Q: What does ωB97M-V/SMD//B3LYP-D4 with no outer waters give for aqueous [Pt(SO4)2(H2O)2]²⁻ (square planar, singlet, ligand bound by 2 sulfuryl O; ligand, in any protonation state: sulfate)?
A: The intrinsic atomic orbital charge on Pt is 0.89 e, the mean intrinsic atomic orbital charge per SO4 ligand is -1.57 e, the mean intrinsic atomic orbital charge per water ligand is 0.13 e and the intrinsic atomic orbital charge on the most positive H is 0.439 e.

Task: estimate the HSE06-D3(BJ)//r2SCAN+rVV10 with a CCSD(T) cluster correction result for the reaction GeCl2(g) + H* → GeHCl2* (insertion in a surface bond) at a surface Ge atom on H-covered Ge(111) (1.25 nm² cell) (remark: not checked against measurements).
Answer: adsorption energy before reaction (negative if bound) -0.49 eV and reaction energy (from the separated reactants to the product) -1.21 eV

Q: What does r2SCAN+rVV10 give for Si2Cl6/θ-TaN(0001) with a full monolayer of NH on the next-layer N positions (coverage 1.12 per nm², intact) (remark: an idealized termination)?
A: The net Bader charge on the adsorbate is -0.02 e and the work function change on adsorption is 0.04 eV.

Q: What does r2SCAN ΔSCF on r2SCAN+rVV10 geometries give for a surface Zn atom (bonded to 3 O, and to N of the adsorbate; 0.1 Å above the adsorbate-free surface's top heavy atom; one of 2 alike) beside the adsorbed product of the step N2H4 → NHNH2* + H* (N2H4 dissociates at a bond to H) on bare w-ZnO(10-10) (coverage 0.75 per nm²) (remark: the product may have lower forms)?
A: The core-level Zn 2p3/2 binding-energy shift (relative to the substrate's own line) is 0.03 eV, the initial-state part of the Zn 2p3/2 shift (relative to the substrate's own line) is -0.09 eV and the final-state (screening) part of the Zn 2p3/2 shift (relative to the substrate's own line) is 0.12 eV.